Calculated properties

α-Al2O3, interstitial molybdenum, total spin moment of 1 μB in the +1 charge state and 0 μB in the 0 charge state
functional: DFT (r2SCAN)
remark: such energies were too low in their lab check
vertical emission energy for radiative electron capture at charge state +1: 0.84 eV
E_abs for electron photoemission to the conduction band from q = 0 (vertical): 3.02 eV
vertical optical emission energy, defect to valence band, charge 0 before capture: 4.13 eV
vertical valence-band-to-defect transition energy, initial charge +1: 6.31 eV

a Ge dangling bond (backed by two Si and one Ge) near the interface of SiO2 on relaxed Si0.5Ge0.5(001), 0.5 Å into the Si0.5Ge0.5 from interface 2, total charge 0, reaction: Ge-H + HCl → Ge-Cl + H2
functional: HISS + transition-state theory with a kT/h prefactor
remark: one path at one site in one model; not checked against measurements
base-10 logarithm of the reverse rate constant (s⁻¹) including zero-point energy at 125 °C: -1.9
base-10 logarithm of the reverse rate constant (s⁻¹) including zero-point energy at 400 °C: 4.4

A-La2O3, zinc incorporated on the lanthanum sublattice, charge +1, spin 1, about Cs symmetry, nucleus: O with 5 La at 2.70 to 2.78 Å and 4 O at 2.95 to 3.11 Å, with the most spin, mean of 2 alike
functional: r2SCAN on HSE06 geometries
remark: a lower, rearranged state exists
¹⁷O quadrupole coupling constant: -14.1 MHz
spin density integrated over the atom's Voronoi cell: 0.789 electrons

Si2N2O (Cmc21), B on Si's site next to O on N's site, charge -1, spin 1/2, about C1 symmetry, nucleus: N with 1 B at 1.54 Å and 2 Si at 1.70 to 1.71 Å, 1.54 Å from the atom with the most spin
functional: hybrid DFT (HSE06)
remark: this charge is never the stable one
integrated p spin density inside the atomic PAW sphere: 0.023 electrons

amorphous InGaZnO_x (In/Ga/Zn molar ratio 3/2/1), O atom (bonded to 2 In and 1 Ga; 3.97 Å from the defect) at interstitial H (charge -1; as H on metal; nearest metals In at 1.9 Å, In at 1.9 Å, Zn at 2.3 Å, In at 2.7 Å and Ga at 3.3 Å)
functional: LAK on r2SCAN geometries
remark: such values missed their lab check; a learned potential made the glass; usually not the lowest form at this charge
¹⁷O quadrupolar coupling constant C_Q: 5.55 MHz

the transition state of the gas-phase protolysis Ni(CH2CHCH2)Cp + CH3CH(CH3)OH → Ni(CH3CH(CH3)O)Cp + CH3CHCH2, triplet path
functional: ωB97X-D3(BJ)
magnitude of the imaginary vibrational frequency: 1453 cm^-1
Hirshfeld fragment charge (first reactant): 0.03 e
α minus β electron population on the first reactant's atoms: 1.88

Ga,V:HfO2, orthorhombic Pbcn, 9.38% Ga + 9.38% V on cation sites, relaxed lattice parameters and positions (zero stress), one Hf26Ga3V3O64 SQS, no configurational averaging
functional: DFT-PBEsol
remark: not checked against measurements
relative energy with respect to the ferroelectric Pca2_1 phase: 4.9 meV per formula unit

reaction Ir(EtCp)(chd)(g) + 9/2 CH3OH(g) → Ir(s) + 13/2 C2H4(g) + 9/2 HCHO(g), chd: 1,3-cyclohexadiene
functional: rev-vdW-DF2
remark: this method missed its lab check, putting depositions too far uphill
electronic energy of reaction: 6.35 eV
free energy change of the reaction at 200 °C, 1 bar of each gas: 1.17 eV
free energy change of the reaction at 300 °C, 1 bar of each gas: 0.25 eV
free energy change of the reaction at 400 °C, 1 bar of each gas: -0.65 eV

bare β-Ga2O3(010), ordered monolayer of the sulfonic acid C10H5F17O3S (R-SO3H → RSO3* + H*, R = 1H,1H,2H,2H-perfluorodecyl, H* on a surface anion), 2.91 molecules per nm², 2 per cell
functional: rev-vdW-DF2
gauche defect count of the molecular tails: 0 per cell
average number of bonds formed with the substrate: 1.5 per molecule
bond length ⟨r(O_mol–Ga_surf)⟩: 1.93 Å

amorphous oxide of In and Ga in the atomic ratio 1:1, O atom (of a hydroxyl; neighbours Ga at 2.03 Å (which has 5 O), Ga at 2.10 Å (5 O), In at 2.31 Å (6 O); H at 0.971 Å; 0.97 Å from the defect) at interstitial H (charge +1; as a hydroxyl; nearest metals Ga at 2.5 Å, In at 2.6 Å, Ga at 2.6 Å, Ga at 2.7 Å and In at 2.8 Å)
functional: DFT (r2SCAN)
remark: not checked against measurements; a learned potential made the glass; includes a lasting rearrangement of the glass; without the cell's charged background, about 0.2 eV higher per unit of positive charge; with the core hole its sign may differ
initial-state O 1s core-level shift (CLS) from the mean O binding energy in the defect-free film: 0.74 eV
initial-state O 1s core-level binding energy shift relative to the same atom in the defect-free structure: 0.99 eV

Ge on Si's site near the interface of HfO2/SiO2 on Si(001), 0.7 Å into the amorphous SiO2 from interface 2, the first interface of SiO2 with HfO2, at a site bonded to 4 O, Fermi level at the VBM of Si, against Ge and Si
functional: HISS
remark: one site in one model; not converged with the cell's size; not checked against measurements
formation energy of the defect with charge q = 0: 3.92 eV

bare monoclinic-phase HfO2 (001) substrate, C atom (in C2H5O; bonded to 3 H and C) of reacted Si(OEt)4 (split into C6H15O3Si (on Hf and O) and C2H5O (on Hf)), θ = 0.95 nm⁻²
functional: PBEsol ΔSCF on r2SCAN+rVV10 geometries
remark: its lab check passed, but had no case like this; the surface is metastable, as it has a lower form; other products may be lower
C 1s binding energy (referenced to the vacuum level of the adsorbate-free surface, calibrated to one measured line): 290.51 eV

NiAl (#221), free-standing (100) slab, 0.72 nm thick,, 5 atomic layers, Al-terminated on both sides, T = 300 K, transport along [010]
functional: DFT (r2SCAN)
remark: not checked against measurements; magnetic here, unlike the bulk, perhaps spuriously; another spin state competes
majority-spin ballistic conductance fraction G_maj/(G_maj + G_min): 61 %

F/α-cristobalite SiO2(101) at a coverage of 4.9 nm⁻², etch step (*O)SiF3 + HF(g) + NH3(g) → *OH + NH3(g) + SiF4(g) (HF breaking the last Si-O back bond, with NH3 as the proton's relay; once the site has reacted with 2 HF), cell area 1.63 nm²
functional: HSE06-D3(BJ)//r2SCAN+rVV10
remark: r2SCAN+rVV10 missed its lab check on barriers; a barrierless path may exist; a higher saddle may lie on the way; the saddle covers only a later part of the step; the saddle covers only part of the step
activation energy of the reverse reaction starting from the adsorbed products: 0.09 eV

Ru diffusion along the coincidence interface of Cu(111) with two sheets of graphene, matched at 12:13 surface cells, rotated by 16.1°, graphene strained by -1.5% and -1.5%
functional: r2SCAN+rVV10
remark: the same calculation in r2SCAN missed its lab check; an idealized interface
Q along [-101] (formation + migration): 1.98 eV
Q along [1-21] (formation + migration): 1.98 eV
activation energy difference relative to bulk diffusion, along the easiest direction: -0.54 eV
lowest grain-boundary diffusion activation energy relative to bulk, including the segregation energy: -0.39 eV

CdF2 (111) surface, reaction Cd* + 2 F* + NH3(g) → Cd vacancy + CdF2(NH3)(g) at a top Cd atom (originally bonded to 7 F), 1.50 nm² supercell
functional: r2SCAN+rVV10
remark: not checked against measurements
overall reaction energy per removed atom: 3.95 eV

reaction Ru(C6H6)(chd)* → Ru(cyclo[CH2CHCHCHCHCH])(C6H6)* + H* on Ru(10-15) precovered with 5.9 O per nm², 1.69 nm² cell, chd: 1,3-cyclohexadiene
functional: rev-vdW-DF2
remark: this method missed its lab check on clean surfaces' barriers; the layer rearranges into a higher form than its reference, and a lower one may exist; an adsorbate's ring lies on the surface, and has nearly left its metal; the barrier may be far too high, as the path may not begin at the reactant's lowest pose; the search may have missed a lower arrangement of the layer; the barrier may be too low, as DFT didn't follow the whole path
activation energy from the adsorbed reactant: 0.57 eV

Ge, silicon substitutional next to a silicon substitutional, at the measured lattice, charge 0, D3d symmetry, atom: one of the defect's two Si, with 1 Si and 3 Ge as neighbours
functional: DFT (r2SCAN)
Einstein frequency along the stiffest axis (all other atoms fixed): 353 cm^-1
Einstein wavenumber along the intermediate principal axis (all other atoms fixed): 345 cm^-1
lowest principal Einstein frequency of the atom with the rest of the lattice held fixed: 344 cm^-1

a free-standing (011) film of 8 cation layers cut from polar orthorhombic (Pca21) ZrO2, polar axis c, with 4 H2O taken up on each face per 38 Å² cell
functional: PBEsol on r2SCAN+rVV10 geometries
remark: the same calculation in r2SCAN+rVV10 missed its lab check; includes the effect of the field from its faces' net charge; the bare film is only metastable
adsorption energy per H2O relative to the bare film (negative if favorable): -1.184 eV

freestanding rutile-type TiO2 (P42/mnm) nanosheet with (110) faces and a thickness of 6 cation layers, (2×1) surface supercell, unpassivated, 2 In_Ti + 1 V_O per 38 Å², dopants in the central layers
functional: one-shot HSE06 on r2SCAN+rVV10 orbitals and geometries
remark: not checked against measurements; one-shot gaps come out too wide in this compound; the k-mesh can miss a band edge
electron affinity of the surface with the higher vacuum level: 4.62 eV
electron affinity Eea of the termination with the lower vacuum energy: 4.38 eV
calculated E_gap (counting any surface states): 3.78 eV

AlH(CH3) adsorbed on the CO-precovered (6.6 nm⁻²), Al/Co-terminated CoAl(110) surface, supercell area of 0.91 nm²
functional: r2SCAN+rVV10//rev-vdW-DF2
remark: the same calculation in rev-vdW-DF2 missed its lab check on clean surfaces; the slab's lower magnetic state isn't used
E_f relative to Al(s) and CH4(g): -1.33 eV
change in adsorption energy relative to the clean surface (positive = weaker binding): 0.44 eV

antimony in place of an tantalum atom in amorphous TaB2, averaged over sites
functional: PBEsol on r2SCAN geometries
remark: not checked against measurements; a learned potential made the glass
energy of substitution with Sb and Ta chemical potentials taken from the bulk elements: 5.10 eV

an N vacancy near the interface of amorphous Al2O3 on amorphous Si3N4, 1.8 Å into the amorphous Si3N4 from interface 2, at a site bonded to 3 Si
functional: hybrid DFT (HSE06)
remark: one site in one model; a metastable level; this method missed its lab check
Et − Ev (+3/+2), a-Si3N4: 1.31 eV
EC − Et (+3/+2, a-Si3N4): 3.13 eV
Et − Ev (+3/+2), a-Al2O3: 3.45 eV
EC − Et (+3/+2, a-Al2O3): 1.99 eV

amorphous InGaZnO_x (In/Ga/Zn molar ratio 3/1/1), O atom (of a hydroxyl; neighbours Zn at 2.10 Å (which has 3 O), In at 2.30 Å (6 O), In at 2.36 Å (6 O); H at 0.981 Å; 0.98 Å from the defect) at interstitial H (charge -1; as a hydroxyl; nearest metals In at 2.6 Å, Zn at 2.8 Å, In at 2.8 Å, In at 2.9 Å and In at 3.0 Å)
functional: HSE06 on r2SCAN geometries
remark: such values missed their lab check; a learned potential made the glass; it may ionize in a larger cell; metals trap two of the electrons, and in HSE06 such forms are almost never as stable as charge +1; includes a lasting rearrangement of the glass
¹⁷O quadrupolar coupling constant C_Q: -5.70 MHz
electric-field-gradient (EFG) asymmetry η: 0.30

the aqueous cleavage of the Si-O bond of Si(OSiH3)(OH)2-OSiH3 (a cluster model of SiO2) by OH⁻, no further explicit waters, etchant at 1 mol/L, associative path
functional: LC-ωPBE-D3(BJ)/SMD//B3LYP-D4
remark: this method missed its lab check; the change with temperature is unreliable; with so few waters the barrier may be far off
base-10 logarithm of the per-bond Eyring rate in s⁻¹ at 80 °C and an etchant concentration of 1 mol L⁻¹: 3.6

GaN, layered hexagonal, buckling suppressed by constraint, Nd dopant on 25% of cation sites, relaxed lattice parameters and positions (zero stress), one Ga36Nd12N48 SQS, no configurational averaging
functional: HSE06 on r2SCAN+rVV10 geometries
remark: not checked against measurements
energy difference from the wurtzite phase, E − E_wurtzite: 360.7 meV per formula unit

the gas-phase protolysis ScBr3 + (CH3)3CNH2 → Sc((CH3)3CNH)Br2 + HBr
functional: ωB97X-D3(BJ)
Sc–Br interatomic distance for the bond that reacts in the first reactant: 2.41 Å
Sc-Br Mayer BO (reacting bond, reactant 1): 1.12
Hirshfeld charge q_Sc in reactant 1: 0.59 e
d(H–N) of the reacting bond in the second reactant: 1.02 Å
BO_Mayer(H–N) of the reacting bond in reactant 2: 0.99

amorphous oxide of In and Ga in the atomic ratio 2:1, O atom (bonded to 4 In; 2.94 Å from the defect) at an O vacancy holding one H (charge +1; as H on metal; the missing O was bonded to 4 In; nearest metals In at 2.0 Å, In at 2.2 Å, In at 2.3 Å, In at 2.6 Å and In at 3.6 Å)
functional: DFT (r2SCAN)
remark: such values missed their lab check; a learned potential made the glass
¹⁷O quadrupolar coupling constant C_Q: -1.86 MHz
electric-field-gradient (EFG) asymmetry η: 0.81

aqueous cleavage of the Si-As bond of SiH2(OH)-AsH2 (a cluster model of arsenic-doped silicon) by HF2⁻ with NH4⁺, reactants plus 3 explicit H2O, preformed etchant complex conc. 1 M, associative mechanism
functional: ωB97M-V/C-PCM//B3LYP-D4
remark: this method missed its lab check
overall free-energy barrier ΔG‡ (25 °C, largest climb from the reactants or any earlier minimum): 49.1 kJ mol⁻¹
log10 of the pseudo-first-order Eyring rate constant per bond in s⁻¹ at 25 °C and 1 mol/L preassociated etchant: 4.2

AlN, antimony incorporated on the nitrogen sublattice, total spin moment of 0 μB in the 0 charge state and 1 μB in the -1 charge state
functional: DD-r2SCAN
(−/0) thermodynamic transition level above the valence band edge: 6.06 eV
(−/0) thermodynamic transition level below the conduction band edge: 0.59 eV

thermal MoCl5–Si2Cl6–H2 ABC ALD cycle for MoSi2 on the Mo/Si-terminated (110) face of tetragonal MoSi2, doses: 10 Pa for 2 s then 100 Pa for 10 s then 100 Pa for 10 s, with 5 s purges
functional: a mean-field microkinetic model on optB88-vdW//rev-vdW-DF2 (worse than guessing on published processes)
remark: this model missed its lab check; some by-products' volatility is assumed; a dose's limit may be the assumed depth at some temperatures
ALD window lower temperature limit, 50–400 °C scan: 300 °C
high-temperature end of the ALD window for a scan from 50 to 400 °C: 400 °C

structurally rearranged amorphous Si3N4 surface bearing NH2 and NH groups, recoil ejection of Si(NH2) from the surface, one trajectory at 0 K in a 1.16 nm² cell, Si(NH2) recoiling as a unit along the outward normal with 15.18 eV, with 3 Si-N bonds to the surface and Si 2.25 Å under the highest atom, departing fragment: kicked atoms with clinging ligands, less any broken away
functional: r2SCAN molecular dynamics
remark: a learned potential made the glass
elevation gain of the departing fragment at 132.42 fs: 3.51 Å
elevation gain of the departing fragment at 186.79 fs: 4.01 Å